DFT results

Within DFT-PBE, Fe1 H2 Sc2 (I4/mmm, #139) is found to have a ΔHf of -0.34 eV per atom.
Na1 O6 Os1 Rb2 (Imm2, #44) was studied in DFT (r2SCAN), where its maximum local magnetic moment equals 0.50 Bohr magnetons, its magnetic polarization J equals 0.00 T and its energy change from FM to the most stable non-FM ordering equals -1 meV per magnetic atom.
Within r²SCAN+U, Cr3 Na5 O8 (C2, #5) is found to have a volume per atom of 10.4 Å³/atom.
NiZr2S4 (P-3m1) was studied in r²SCAN+rVV10, where its net magnetic moment μ equals 0.00 μ_B/atom.
MoSBr (F-43m) was studied in G0W0 with spin-orbit coupling, where its calculated band-gap energy equals 1.68 eV.
Co3 Mn1 (P63/mmc, #194) was studied in DFT (r2SCAN), where its ρ equals 8.34 g cm⁻³, its cohesive energy of the solid equals 4.27 eV per atom and its total DOS at the Fermi energy equals 0.87 per eV per atom.
Within DFT (r2SCAN), Cr1 Os3 Ta2 V2 (Pm, #6) (spin polarisation off) is found to have a volume per atom of 14.7 Å³/atom.
Cu1 La2 Rb1 S4 (Cmcm, #63) was studied in DFT (r2SCAN), where its volume per atom equals 26.6 Å³/atom.
Within DFT-PBE, Ca1 Fe1 H6 Rb2 (Fm-3m, #225) is found to have a ΔHf of -0.13 eV per atom.
Gd1 Mg1 Pd2 (Fm-3m, #225) was studied in DFT (r2SCAN), where its ρ equals 8.48 g cm⁻³, its E_hull (compound itself excluded from the hull) equals 52 meV atom⁻¹, its cohesive energy of the solid equals 4.21 eV per atom and its total DOS at the Fermi energy equals 0.50 per eV per atom.
Na2 O7 Si3 (C2/c, #15) was studied in DFT (r2SCAN), where its volume per atom equals 10.1 Å³/atom.
Within DFT-PBE, C4 La1 (Pbam, #55) is found to have a ρ of 5.60 g cm⁻³, a cohesive energy of the solid of 7.07 eV per atom and a total DOS at the Fermi energy of 0.30 per eV per atom.
Within DFT (r2SCAN), Cs3 H5 Zn1 (I4/mcm, #140) is found to have a net magnetic moment μ of 0.00 μ_B/atom.
Within r²SCAN+U, Ba4Co2Ga2O11 (R-3m) is found to have a ΔHf of -2.21 eV per atom.
BaFe3O6 (C2/m) was studied in DFT (r2SCAN) (remark: the magnetic order is undecided), where its net magnetic moment μ equals 0.40 μ_B/atom.
Ce1 Hf3 N4 (I4/mmm, #139) was studied in DFT (r2SCAN), where its net magnetic moment μ equals 0.00 μ_B/atom.
VRhGe (Pnma) was studied in DFT (r2SCAN), where its bulk modulus K equals 168 GPa.
Al2 Be2 Se5 (P21, #4) was studied in r²SCAN+rVV10, where its volume per atom equals 21.2 Å³/atom.
Within DFT (r2SCAN), Ba2 O6 Re1 Ti1 (P63/mmc, #194) is found to have a ρ of 7.58 g cm⁻³, an E_hull (compound itself excluded from the hull) of 14 meV atom⁻¹ and a cohesive energy of the solid of 6.20 eV per atom.
B4 Na2 Ni1 Rh3 (C222, #21) was studied in DFT (r2SCAN), where its volume per atom equals 13.4 Å³/atom.
Ruddlesden-Popper Rb2CdCl4 was studied in r²SCAN+rVV10, where its ρ equals 3.28 g cm⁻³, its E_hull (compound itself excluded from the hull) equals 16 meV atom⁻¹ and its cohesive energy of the solid equals 3.13 eV per atom.
Within DFT (r2SCAN), Mn1 O2 Pt1 (C2/m, #12) is found to have a volume per atom of 11.5 Å³/atom.
Within DFT (r2SCAN), VPN3 (C2/c) (remark: the magnetic order is undecided) is found to have a net magnetic moment μ of 0.20 μ_B/atom.
F6 Fe2 Ni1 (C2/m, #12) was studied in r²SCAN+U, where its net magnetic moment μ equals 0.00 μ_B/atom.